We ran PET-OMat-S (machine-learned potential) on Ni6Ag2CoCu3Sn4 [Cm] and found that its formation energy from the elements is 0.0 eV/atom. We ran PET-MAD-S 1.6 (machine-learned potential) on hexagonal Cu1 Mg1 P1 [P6$_3$/mmc] and found that its formation energy from the elements is -0.5 eV/atom.